Simulation summary

Calculations on O-vacancy defect near the interface of an amorphous Al$_2$O$_3$ film on amorphous SiO$_2$ (0.6 Å into the amorphous Al2O3 from interface 1, total charge +1, reaction: H in the O vacancy → the vacancy + H on a nearby anion) with r2SCAN + transition-state theory with a kT/h prefactor (remark: one path at one site in one model; not checked against measurements) yield a decadic logarithm of the forward rate constant in 1/s, corrected for zero-point energy, at 125 °C of -11.3 and a decadic logarithm of the forward rate constant in 1/s, corrected for zero-point energy, at 400 °C of -1.2. Calculations on a Si dangling bond with mixed back-bonding (two C, one N) near nitrided-SiO$_2$-covered 4H-SiC(11$\bar{2}$0) (0.6 Å into the 4H-SiC from interface 1, total charge 0, reaction: Si• + H2O → Si-OH + H) with LC-ωPBE + transition-state theory with a kT/h prefactor (remark: one path at one site in one model; an end point may not be fully relaxed; more than one step, with one saddle converged; not checked against measurements) yield a decadic logarithm of the forward rate constant in 1/s, corrected for zero-point energy, at 125 °C of 3.7, a decadic logarithm of the forward rate constant in 1/s, corrected for zero-point energy, at 400 °C of 7.7, a log10 of the reverse-reaction rate per second with zero-point vibrational energy correction, 125 °C of 0.7 and a log10 of the reverse-reaction rate per second with zero-point vibrational energy correction, 400 °C of 5.9. With HSE06 + transition-state theory with a kT/h prefactor, we obtain for a regular Zn-O bond near the interface of amorphous SiO2 on amorphous InGaZnO4 (model 2) (0.1 Å into the amorphous SiO2 from interface 1, total charge 0, reaction: Zn-O + H2 → Zn-H + H-O) (remark: one path at one site in one model; may include a change elsewhere in the stack; not checked against measurements) a decadic logarithm of the forward rate constant in 1/s, corrected for zero-point energy, at 125 °C of -5.7, a decadic logarithm of the forward rate constant in 1/s, corrected for zero-point energy, at 400 °C of 2.1, a log10 of the reverse-reaction rate per second with zero-point vibrational energy correction, 125 °C of -2.7 and a log10 of the reverse-reaction rate per second with zero-point vibrational energy correction, 400 °C of 3.9. Calculations on an O vacancy near the interface of HfO$_2$/SiO$_2$ on the Si(110) substrate (1.2 Å into the amorphous SiO2 from interface 1, the upper (110) face of Si against SiO2, total charge 0, reaction: Si-Si + H2 → Si-H + H-Si) with HISS + transition-state theory with a kT/h prefactor (remark: one path at one site in one model; not checked against measurements) yield a decadic logarithm of the forward rate constant in 1/s, corrected for zero-point energy, at 125 °C of -4.9, a decadic logarithm of the forward rate constant in 1/s, corrected for zero-point energy, at 400 °C of 2.6, a log10 of the reverse-reaction rate per second with zero-point vibrational energy correction, 125 °C of -23.2 and a log10 of the reverse-reaction rate per second with zero-point vibrational energy correction, 400 °C of -8.2.